formula, theory, remark, result
β-(AlxGa1−x)2O3 (x = 0.625)–β-(AlxGa1−x)2O3 (x = 0.375) heterointerface grown on β-Al1.25Ga0.75O3(−201), a dielectric-dependent hybrid+SOC, this method failed a lab check: barrier for holes, hole barrier from the first layer into the second -0.161 eV
LaAlxSc1−xO3 (x = 0.75)–BaxPb1−xTiO3 (x = 0.5) heterointerface grown on SrTiO3(001), a dielectric-dependent hybrid+SOC, -, hole barrier from the first layer into the second -1.059 eV; calculated first layer's gap 6.115 eV; calculated second layer's gap 2.465 eV
Ba0.5Pb0.5Hf0.5Ge0.5O3–strontium zirconate heterointerface grown on SrZrO3(001), a dielectric-dependent hybrid+SOC, -, hole barrier from the first layer into the second 0.712 eV; calculated first layer's gap 4.713 eV; calculated second layer's gap 5.925 eV
β-(InxGa1−x)2O3 (x = 0.125)–β-AlxIn1−xGaO3 (x = 0.75) heterointerface grown on β-Ga2O3(001), a dielectric-dependent hybrid+SOC, this method failed a lab check: barrier for holes, hole barrier from the first layer into the second 0.036 eV
Sr0.5Pb0.5HfO3/BaTiO3 on Sr0.5Pb0.5HfO3(001), a dielectric-dependent hybrid+SOC, -, hole barrier from the first layer into the second 0.297 eV; calculated first layer's gap 4.271 eV; calculated second layer's gap 3.024 eV
β-(AlxGa1−x)2O3 (x = 0.125)–β-Al1.25In0.25Ga0.5O3 heterointerface grown on β-Al0.25Ga1.75O3(−201), a dielectric-dependent hybrid+SOC, this method failed a lab check: barrier for holes, hole barrier from the first layer into the second 0.083 eV
AlN/In0.0625Al0.6875Ga0.25N on AlN(10−10), HSE06+SOC, this method failed a lab check: barrier for holes, hole barrier from the first layer into the second -0.469 eV
Ba0.5Sr0.5Hf0.25Sn0.75O3/BaZrO3 on Ba0.5Sr0.5Hf0.25Sn0.75O3(001), a dielectric-dependent hybrid+SOC, -, hole barrier from the first layer into the second -0.182 eV; calculated first layer's gap 4.963 eV; calculated second layer's gap 5.291 eV
KTaxNb1−xO3 (x = 0.75)–calcium zirconate heterointerface grown on KTa0.75Nb0.25O3(001), a dielectric-dependent hybrid+SOC, -, hole barrier from the first layer into the second 0.293 eV; calculated first layer's gap 3.450 eV; calculated second layer's gap 6.177 eV
lanthanum scandate–lead metastannate heterointerface grown on PbSnO3(001), a dielectric-dependent hybrid+SOC, -, hole barrier from the first layer into the second -0.671 eV; calculated first layer's gap 6.150 eV; calculated second layer's gap 3.003 eV
β-Al0.25In0.25Ga1.5O3–β-AlxIn1−xGaO3 (x = 0.5) heterointerface grown on β-Al0.5In0.5GaO3(−201), a dielectric-dependent hybrid+SOC, this method failed a lab check: barrier for holes, hole barrier from the first layer into the second -0.230 eV
Ba0.5Pb0.5Hf0.25Ti0.75O3/La0.5Bi0.5InO3 on La0.5Bi0.5InO3(001), a dielectric-dependent hybrid+SOC, -, hole barrier from the first layer into the second -0.055 eV; calculated first layer's gap 2.825 eV; calculated second layer's gap 3.988 eV
In0.1875Al0.125Ga0.6875N–aluminum nitride heterointerface grown on GaN(0001), HSE06+SOC, this method failed a lab check: barrier for holes, hole barrier from the first layer into the second 0.593 eV
sodium tantalate–LaxBi1−xScO3 (x = 0.5) heterointerface grown on GdScO3(001), a dielectric-dependent hybrid+SOC, -, hole barrier from the first layer into the second -0.896 eV; calculated first layer's gap 4.162 eV; calculated second layer's gap 3.787 eV
β-AlxIn1−xGaO3 (x = 0.75)–β-AlInxGa1−xO3 (x = 0.5) heterointerface grown on β-Al0.75In0.25GaO3(001), a dielectric-dependent hybrid+SOC, this method failed a lab check: barrier for holes, hole barrier from the first layer into the second -0.085 eV
BaZrxTi1−xO3 (x = 0.25)–SrZrxHf1−xO3 (x = 0.75) heterointerface grown on BaZr0.25Ti0.75O3(001), a dielectric-dependent hybrid+SOC, -, hole barrier from the first layer into the second 0.653 eV; calculated first layer's gap 3.402 eV; calculated second layer's gap 5.999 eV
PbHfxTi1−xO3 (x = 0.75)–lead hafnate heterointerface grown on La0.5Y0.5ScO3(001), a dielectric-dependent hybrid+SOC, -, hole barrier from the first layer into the second 0.132 eV; calculated first layer's gap 3.008 eV; calculated second layer's gap 3.059 eV
β-Al0.5In0.25Ga1.25O3/β-Al0.75Ga1.25O3 on β-Al0.25Ga1.75O3(010), a dielectric-dependent hybrid+SOC, this method failed a lab check: barrier for holes, hole barrier from the first layer into the second 0.095 eV
barium titanate–sodium tantalate heterointerface grown on NaTaO3(001), a dielectric-dependent hybrid+SOC, -, hole barrier from the first layer into the second 0.729 eV; calculated first layer's gap 3.199 eV; calculated second layer's gap 4.481 eV
barium titanate–SrZrxHf1−xO3 (x = 0.5) heterointerface grown on BaTiO3(001), a dielectric-dependent hybrid+SOC, -, hole barrier from the first layer into the second 0.792 eV; calculated first layer's gap 3.187 eV; calculated second layer's gap 6.088 eV
β-Al1.5In0.25Ga0.25O3–β-(AlxGa1−x)2O3 (x = 0.75) heterointerface grown on β-Al1.5Ga0.5O3(−201), a dielectric-dependent hybrid+SOC, this method failed a lab check: barrier for holes, hole barrier from the first layer into the second 0.316 eV
CaHfO3/CaHf0.75Ti0.25O3 on CaHfO3(001), a dielectric-dependent hybrid+SOC, -, hole barrier from the first layer into the second -0.172 eV; calculated first layer's gap 6.698 eV; calculated second layer's gap 5.011 eV
MgxZn1−xO (x = 0.125)–MgxZn1−xO (x = 0.25) heterointerface grown on ZnO(0001), HSE06+SOC, this method failed a lab check: barrier for holes, hole barrier from the first layer into the second 0.115 eV
In0.0625Al0.125Ga0.8125N–In0.0625Al0.3125Ga0.625N heterointerface grown on GaN(0001), HSE06+SOC, this method failed a lab check: barrier for holes, hole barrier from the first layer into the second 0.092 eV
AlxGa1−xN (x = 0.9375)–InxAl1−xN (x = 0.125) heterointerface grown on GaN(0001), HSE06+SOC, this method failed a lab check: barrier for holes, hole barrier from the first layer into the second 0.018 eV
AlAs0.125P0.75Sb0.125/Ge0.9375Sn0.0625 on Ge(110), HSE06+SOC, -, hole barrier from the first layer into the second -1.315 eV; calculated first layer's gap 1.677 eV; calculated second layer's gap 0.482 eV
NaTaxNb1−xO3 (x = 0.25)–LaAlxSc1−xO3 (x = 0.5) heterointerface grown on NaTa0.25Nb0.75O3(001), a dielectric-dependent hybrid+SOC, -, hole barrier from the first layer into the second -0.066 eV; calculated first layer's gap 3.685 eV; calculated second layer's gap 6.532 eV
aluminum arsenide–HgxZn1−xSe (x = 0.25) heterointerface grown on Ge(110), HSE06+SOC, -, hole barrier from the first layer into the second 0.172 eV; calculated first layer's gap 1.967 eV; calculated second layer's gap 1.459 eV
strontium titanate–SrSnxTi1−xO3 (x = 0.75) heterointerface grown on KNbO3(001), a dielectric-dependent hybrid+SOC, -, hole barrier from the first layer into the second 0.799 eV; calculated first layer's gap 3.355 eV; calculated second layer's gap 5.218 eV
InP0.625Sb0.375/CdSe on InP0.4375Sb0.5625(110), HSE06+SOC, -, hole barrier from the first layer into the second 0.974 eV; calculated first layer's gap 0.214 eV; calculated second layer's gap 1.238 eV
strontium stannate–BaZrxGe1−xO3 (x = 0.75) heterointerface grown on La0.5Bi0.5Ga0.5Lu0.5O3(001), a dielectric-dependent hybrid+SOC, -, hole barrier from the first layer into the second -0.279 eV; calculated first layer's gap 4.358 eV; calculated second layer's gap 5.535 eV
KTaO3/BiScO3 on KNbO3(001), a dielectric-dependent hybrid+SOC, -, hole barrier from the first layer into the second -0.778 eV; calculated first layer's gap 3.755 eV; calculated second layer's gap 3.518 eV